Calculated properties

When the neutral point defect V<sub>Se</sub> (site 2 of 3) in rhombohedral La<sub>8</sub>Ge<sub>3</sub>Se<sub>5</sub> (space group No. 166) (32-atom cell) is calculated with r²SCAN+SOC, the density of electronic states g(E) within roughly 0.4 eV on either side of the Fermi level is 0.367 states/eV per atom.

When Ti3InN2 (space group P63/mmc) is calculated with HSE06 hybrid DFT, the density of electronic states g(E) within roughly 0.4 eV on either side of the Fermi level is 0.420 states/eV per atom.

We ran DFT (PBEsol) on the (010) face of orthorhombic Ni<sub>3</sub>K<sub>2</sub>Se<sub>4</sub> (space group No. 70) (5.2 Å film) and found that its specific surface energy is 0.74 J/m2.

We ran MS-PBEl on the (100) face of orthorhombic CoMo<sub>2</sub>B<sub>2</sub> (space group No. 71) (11.0 Å film) (remark: doubtful: it includes the strain energy of another functional's geometry) and found that its specific surface energy is 4.07 J/m2.

When hexagonal CuPd<sub>2</sub>Pt<sub>6</sub> (space group No. 187) is calculated with DFT-LDA, the formation enthalpy is 0.01 eV per atom.

When the neutral point defect C<sub>i</sub> in tetragonal Ni<sub>2</sub>CoSb (space group No. 123) (32-atom cell) is calculated with DFT (PBEsol), the density of electronic states g(E) within roughly 0.4 eV on either side of the Fermi level is 0.783 states/eV per atom.

We ran HSE06 hybrid DFT on the point defect Hf<sub>Zr</sub> in tetragonal zirconium monosulfide (ZrS) (space group No. 129) (1 in 16) and found that its energy of substitution is 0.51 eV.

We ran MACE-MPA-0 (machine-learned potential) on a neutral Ta-on-Ti antisite in ZrTiTa2N4 (space group Pmm2) (32-atom cell, from the pure elements) and found that its energy of formation is 1.15 eV.